Crystal & Space group & System & Functional & Remark & Highest optical phonon frequency at Γ [1/cm] \\
\hline
Ba₄O₁₀Zr₃ & #139 & - & rigid-ion Morse (force field) & without LO-TO splitting & 827 \\
HfP₄Sr₂Zr & #10 & - & GGA-PBEsol & without LO-TO splitting & 322 \\
I₆In₂RbY & #146 & - & GGA-PBEsol & without LO-TO splitting & 155 \\
La₂MgO₆Zr & #12 & - & r²SCAN & without LO-TO splitting & 701 \\
AgBiCd & #186 & - & PET-OMAD-S (machine-learned potential) & without LO-TO splitting & 128 \\
BiCuS₃Sr & #63 & - & MACE-MPA-0 (machine-learned potential) & without LO-TO splitting & 280 \\
SiHF₃ (trifluorosilane) & #36 & - & SevenNet-0+D3(BJ) (machine-learned potential) & without LO-TO splitting & 2382 \\
CuHg₂ScSe₄ & #82 & - & GGA-PBEsol & without LO-TO splitting & 274 \\
MgSbSr & #139 & P = 8 GPa & PBEsol+D3 & without LO-TO splitting & 278 \\
CsRbPb2STe2 & Cm & +1.8% shear strain between [001] and [010] & GGA-PBEsol & without LO-TO splitting & 235 \\
BaCuSi2P3 & P21/m & - & MACE-MPA-0 (machine-learned potential) & without LO-TO splitting & 402 \\
Cd₂S₂SeSn & #156 & in the Pb₂SnS₂Se lattice & LDA & doubtful: a control may not isolate what it is meant to, or may not be quite as described; without LO-TO splitting & 201 \\
AlInP₂ & #160 & - & GGA-PBEsol & without LO-TO splitting & 437 \\
epsilon-Ag3Sn & Pmmn & - & GGA-PBEsol & without LO-TO splitting & 161 \\
Al₃Fe₂Mn & #123 & - & HSE & doubtful: it relaxed to a cell whose proportions differ from the given one's by over 8%; without LO-TO splitting & 351 \\
Ca₂HgRh₂ & #71 & - & HSE & without LO-TO splitting & 212 \\